[MS0] trigonal BaTiV2O8 [#164]: average electron effective mass = 1.09 m₀
[HSE06+D3(BJ)] orthorhombic CuNCO [#63]: average electron effective mass = 0.60 m₀
[WC] tetragonal BaSrW2O8 [#119]: average electron effective mass = 1.07 m₀
[DFT-r2SCAN] cubic Cs2HgSe [#225]: average electron effective mass = 0.33 m₀
[DFT-PBEsol] monoclinic AlGa4Sb2As3 [#8] (remark: doubtful: the gap is so narrow that the bands may be inverted): average electron effective mass = 0.03 m₀
[DFT-r2SCAN] monoclinic HgBeS2 [#8]: average electron effective mass = 0.22 m₀
[DFT-PBEsol] tetragonal Na2LiInI4 [#139]: average electron effective mass = 0.22 m₀
[DFT (LDA)] cubic InB3N4 [#215]: average electron effective mass = 0.86 m₀